First-principles data

SiHCl3* → SiHCl2* + Cl* on the Ni-terminated (100) surface of δ-Ni2Si (b < a < c setting) with 2.9 PF3/nm² preadsorbed (surface cell area 1.05 nm²) was studied in rev-vdW-DF2 (remark: the layer rearranges into a higher form than its reference, and a lower one may exist), where its Cl-Si distance in the transition state (breaking bond) equals 3.27 Å, its magnitude of the transition state's imaginary frequency (rigid slab) equals 63 cm-1, its net Bader charge on the adsorbate in the transition state equals -0.45 e and its zero-point correction to the forward barrier equals -0.01 eV.